Computed values

## Au8Sb, slab cut parallel to the (110) plane, about 13 Å thick
PBEsol results
WF: 5.10 eV

## YHfNi in No. 129, (101) surface, 14.6 Å film
PBEsol results
WF: 2.88 eV

## Ta2Ru3Al in No. 123, (110) surface, 8.8 Å film
HSE06 results
WF: 4.69 eV

## V2GaC in P63/mmc, (10-10) surface, 5.0 Å film
HISS results
WF: 4.70 eV

## SrCaSb in No. 139, (100) surface, 7.2 Å film
HSE06 results
remark: doubtful
WF: 2.87 eV

## BaCaCuO3 in No. 12, (100) surface, 18.6 Å film
PBEsol results
remark: doubtful
WF: 2.06 eV

## ZrPdIn2 in Cmcm, (001) surface, 13.9 Å film
optB88-vdW results
WF: 4.33 eV

## Co3Al in No. 225, (110) surface, 5.9 Å film
PBEsol results
WF: 4.91 eV

## Ag3CuAl3 in I4mm, (110) surface, 8.4 Å film
PBEsol results
remark: doubtful: the k-mesh, or the interpolation on it, may be too coarse
WF: 4.48 eV

## CrIr5 in No. 65, (010) surface, 11.4 Å film
HSE12 results
remark: doubtful
WF: 5.51 eV

## Zr2IrP in P21/m, (001) surface, 21.2 Å film
r2SCAN+SOC results
WF: 2.29 eV

## MgPb4S4Se in No. 44, (100) surface, 6.1 Å film
r²SCAN results
WF: 4.16 eV

## Ba2Ag2CoO2Se2 in No. 139, (100) surface, 8.1 Å film
r²SCAN results
remark: doubtful: the cell isn't fully relaxed
WF: 3.74 eV

## BiTeSe4 in No. 2, two-dimensional (2D) nanosheet, 3 layers
HSEsol results
WF: 6.12 eV

## Pd6NiAl2 in Fmmm, (010) surface, 10.3 Å film
rev-vdW-DF2 results
WF: 5.09 eV

## Ti4SiC2As in P-6m2, (11-20) surface, 7.7 Å film
LDA results
WF: 3.79 eV